First-principles data

Compound; Case; Theory; Remark; Result
one HF molecule on free-standing graphene with a ten-atom hole (two fused rings) whose 8 rim atoms each carry one H; -; RPBE-D3(0) on r2SCAN+rVV10 geometries; r2SCAN+rVV10 missed its lab check on the few such cases measured; adsorption energy (in its physisorption well, negative if bound) -0.337 eV
one CO molecule on free-standing monolayer h-BN with a triangular nine-atom hole (six B and three N) whose 9 rim atoms each carry one H; -; HSE06-D3(BJ) on r2SCAN+rVV10 geometries; r2SCAN+rVV10 missed its lab check on the few such cases measured; "adsorption energy (in its physisorption well on the way in, negative if bound) -0.194 eV; energy relative to the free gas (in its well within the opening) -0.194 eV; adsorption energy (in its physisorption well on the way out, negative if bound) -0.126 eV"
one Ne atom on free-standing graphene with a divacancy; -; rev-vdW-DF2 on r2SCAN+rVV10 geometries; r2SCAN+rVV10 missed its lab check on the few such cases measured; adsorption energy (in its physisorption well, negative if bound) -0.039 eV
AlMe3 adsorbed on Si(111), with one OH on each top Si atom; coverage 0.87 per nm², intact; r2SCAN+rVV10; "not checked against measurements; an idealized termination"; adsorption energy (against half a free Al2Me6 molecule) -0.61 eV
AlMe2Cl adsorbed on hydroxylated monoclinic HfO2(-111), with 2.3 terminal OH, 2.3 bridging OH and 2.3 H2O per nm²; coverage 0.76 per nm², intact; RPBE-D3//r2SCAN+rVV10; "not checked against measurements; a bond of the surface opens"; adsorption energy (against half a free [AlMe2Cl]2 molecule) -1.21 eV
atomic O on the Al/Co-terminated CoAl(110) surface; 1.5 O atoms/nm², most stable site; rev-vdW-DF2; this method missed its lab check on pure metals; adsorption energy (O taken from gaseous H2O minus H2, negative if exothermic) -0.83 eV
one He atom on free-standing graphene with a ten-atom hole (two fused rings) whose 8 rim atoms each carry one H; -; RPBE-D3(0) on r2SCAN+rVV10 geometries; r2SCAN+rVV10 missed its lab check on the few such cases measured; adsorption energy (in its physisorption well, negative if bound) -0.036 eV
one H2 molecule on free-standing monolayer 1H-WS2 with two S vacancies, one in each face and as close as they can be; -; rev-vdW-DF2 on r2SCAN+rVV10 geometries; "r2SCAN+rVV10 missed its lab check on the few such cases measured; the molecule can also react with the sheet"; adsorption energy (in its physisorption well, negative if bound) -0.078 eV
AlMe2Cl adsorbed on hydroxylated β-Ga2O3(010), with 5.8 terminal OH and 5.8 bridging OH per nm²; coverage 0.73 per nm², intact; RPBE-D3//r2SCAN+rVV10; not checked against measurements; adsorption energy (against half a free [AlMe2Cl]2 molecule) -1.12 eV
one Xe atom on free-standing graphene with a ten-atom hole (two fused rings) whose 8 rim atoms each carry one H; -; rev-vdW-DF2 on r2SCAN+rVV10 geometries; r2SCAN+rVV10 missed its lab check on the few such cases measured; adsorption energy (in its physisorption well, negative if bound) -0.163 eV
atomic C on the Rh(110) surface; 1.6 C atoms/nm², most stable site; r2SCAN+rVV10 on rescaled rev-vdW-DF2 geometries; the same calculation in rev-vdW-DF2 missed its lab check on pure metals; adsorption energy (C taken from gaseous CH4 minus 2 H2, negative if exothermic) 1.22 eV
one HF molecule on free-standing monolayer 1H-MoS2 with one S vacancy in the upper face; -; r2SCAN+rVV10; r2SCAN+rVV10 missed its lab check on the few such cases measured; adsorption energy (in its physisorption well on the upper side, negative if bound) -0.234 eV